Simulation summary

At the HSE06 hybrid DFT level, monoclinic La4N2Te2S (C2/m) shows a high-frequency dielectric constant of 7.23, a refraction index of 2.69, a birefringence magnitude of 0.126, a reflectance in the transparent region below the gap of 0.210 and an electronic dipole polarizability of 38.3 Å³ per formula unit.

According to r2SCAN+U and HSE06, monoclinic La3VO5(OH)3 (P2_1/m) has a high-frequency dielectric constant of 3.66, an ionic dielectric constant of 12.2, a refraction index of 1.91, a birefringence magnitude of 0.032, a reflectance in the transparent region below the gap of 0.098 and an electronic dipole polarizability of 21.1 Å³ per formula unit.

At the r2SCAN meta-GGA level, tetragonal BaAg2Hg2O4 (P4/nbm) shows a high-frequency dielectric constant of 5.48, an ionic dielectric constant of 4.45, a refraction index of 2.34, a birefringence magnitude of 0.166, a reflectance in the transparent region below the gap of 0.161 and an electronic dipole polarizability of 23.6 Å³ per formula unit.

At the PBEsol+U level, orthorhombic MgV2O5 (Cmcm) shows a high-frequency dielectric constant of 3.86, an ionic dielectric constant of 4.03, a refraction index of 1.97, a birefringence magnitude of 0.109, a reflectance in the transparent region below the gap of 0.106 and an electronic dipole polarizability of 11.8 Å³ per formula unit.

According to r2SCAN and HSE06, triclinic CuP4O11 (P-1) has a high-frequency dielectric constant of 2.57, an ionic dielectric constant of 2.76, a refraction index of 1.60, a birefringence magnitude of 0.032, a reflectance in the transparent region below the gap of 0.054 and an electronic dipole polarizability of 16.1 Å³ per formula unit.

At the r2SCAN meta-GGA level, monoclinic CaYAgS3 (C2/m) (remark: has imaginary modes) shows a high-frequency dielectric constant of 6.25, a refraction index of 2.50, a birefringence magnitude of 0.028, a reflectance in the transparent region below the gap of 0.184, an electronic dipole polarizability of 20.1 Å³ per formula unit and a maximum polar LO phonon wavenumber of 335 1/cm.

At the r2SCAN meta-GGA level, orthorhombic Sr2YGaS5 (Cmc2_1) shows a high-frequency dielectric constant of 5.12, an ionic dielectric constant of 7.41, a refraction index of 2.26, a birefringence magnitude of 0.089, a reflectance in the transparent region below the gap of 0.150 and an electronic dipole polarizability of 29.9 Å³ per formula unit.

According to HSE06 hybrid DFT, kotoite-type Mg3(BO3)2 has a high-frequency dielectric constant of 2.71, a refraction index of 1.65, a birefringence magnitude of 0.021, a reflectance in the transparent region below the gap of 0.060 and an electronic dipole polarizability of 8.84 Å³ per formula unit. Measurements on it find a refractive index of 1.653 (kotoite, at 589 nm, middle principal value).

According to r2SCAN meta-GGA, tetragonal Zn2PtO4 (P4_322) has a high-frequency dielectric constant of 5.50, an ionic dielectric constant of 5.03, a refraction index of 2.35, a birefringence magnitude of 0.031, a reflectance in the transparent region below the gap of 0.162 and an electronic dipole polarizability of 11.2 Å³ per formula unit.

At the HSE06 hybrid DFT level, K2Ca4USi4O16 (P-1) shows a high-frequency dielectric constant of 2.73, a refraction index of 1.65, a birefringence magnitude of 0.042, a reflectance in the transparent region below the gap of 0.060 and an electronic dipole polarizability of 34.1 Å³ per formula unit.

According to HSE06 hybrid DFT, Ca2Mo3O8 (P63mc) has a high-frequency dielectric constant of 4.51, a refraction index of 2.12, a birefringence magnitude of 0.515, a reflectance in the transparent region below the gap of 0.129 and an electronic dipole polarizability of 23.0 Å³ per formula unit.

At the r2SCAN+U and HSE06 level, La3VO6 (Cmc21) shows a high-frequency dielectric constant of 4.04, an ionic dielectric constant of 15.8, a refraction index of 2.01, a birefringence magnitude of 0.038, a reflectance in the transparent region below the gap of 0.113 and an electronic dipole polarizability of 19.2 Å³ per formula unit.

According to r2SCAN and r2SCAN+rVV10, cubic AgI (F-43m) has a high-frequency dielectric constant of 4.71, an ionic dielectric constant of 1.64, a refraction index of 2.17, a birefringence magnitude of 0.000, a reflectance in the transparent region below the gap of 0.136 and an electronic dipole polarizability of 9.14 Å³ per formula unit. As measured, AgI (F-43m) has an electronic permittivity of 4.72 (zinc blende) and a refractive index of 2.22 (sphalerite, at 589 nm). As measured, AgI (iodyrite, P63mc) has a size of the birefringence of 0.01 (single crystal, at 589 nm).

According to r2SCAN and r2SCAN+rVV10, monoclinic C8H4O4Sn (C2) has a high-frequency dielectric constant of 3.36, an ionic dielectric constant of 2.32, a refraction index of 1.83, a birefringence magnitude of 0.237, a reflectance in the transparent region below the gap of 0.086 and an electronic dipole polarizability of 19.7 Å³ per formula unit.

At the r2SCAN+U and HSE06 level, monoclinic La2NiSnO6 (P2_1/c) shows a high-frequency dielectric constant of 4.33, an ionic dielectric constant of 16.0, a refraction index of 2.08, a birefringence magnitude of 0.028, a reflectance in the transparent region below the gap of 0.123 and an electronic dipole polarizability of 16.3 Å³ per formula unit.

At the r2SCAN and r2SCAN+rVV10 level, full-Heusler Sr2AuBi shows a high-frequency dielectric constant of 21.9, an ionic dielectric constant of 10.6, a refraction index of 4.68, a birefringence magnitude of 0.000, a reflectance in the transparent region below the gap of 0.420 and an electronic dipole polarizability of 25.8 Å³ per formula unit.